{"compound": "Y2NiGe2", "space_group": "C2/m", "method": "r²SCAN", "theoretical band gap [eV]": 0.00}
{"compound": "Cu4TiS4", "space_group": "#121", "method": "HSEsol", "theoretical band gap [eV]": 1.86}
{"compound": "CdMoTeO6 (cadmium telluromolybdate)", "space_group": "#113", "lab value": "band gap = 3.59 eV (tetragonal)", "method": "HSE", "theoretical band gap [eV]": 4.38}
{"compound": "ThCo2Si2", "space_group": "I4/mmm", "method": "GGA-PBE", "theoretical band gap [eV]": 0.00}
{"compound": "ZrTlB", "space_group": "#194", "method": "r²SCAN", "theoretical band gap [eV]": 0.00}
{"compound": "VCl2·2H2O", "space_group": "Cmcm", "method": "r2SCAN+rVV10", "theoretical band gap [eV]": 3.04}
{"compound": "CuHgPS4", "space_group": "#82", "method": "DD-r2SCANH with spin-orbit coupling", "theoretical band gap [eV]": 1.93}
{"compound": "Cs2AgTaS4", "space_group": "#5", "method": "HSE", "theoretical band gap [eV]": 3.43}
{"compound": "CsTl2TaS4", "space_group": "#114", "method": "r²SCAN", "theoretical band gap [eV]": 2.71}
{"compound": "Si4HBr", "space_group": "P2/m", "method": "r2SCAN+D4", "theoretical band gap [eV]": 1.43}
{"compound": "BaAgP7", "space_group": "P21", "method": "HSE", "theoretical band gap [eV]": 2.24}
{"compound": "K2HgSe2", "space_group": "Ibam", "method": "r2SCAN+rVV10", "theoretical band gap [eV]": 1.69}
{"compound": "AgInS2", "space_group": "R-3m", "lab value": "AgInS2 (chalcopyrite, I-42d): band gap = 1.9 eV (direct, at unspecified low temperature, electroreflectance)", "method": "DD-RSH-CAM with spin-orbit coupling", "theoretical band gap [eV]": 1.15}
{"compound": "Na4SnO4 (sodium orthostannate)", "space_group": "#2", "method": "HSE", "theoretical band gap [eV]": 3.77}
{"compound": "GeTeSe", "space_group": "#24", "method": "r2SCAN+rVV10", "theoretical band gap [eV]": 0.83}
{"compound": "K2C3O7", "space_group": "#5", "method": "GGA-PBEsol", "theoretical band gap [eV]": 4.95}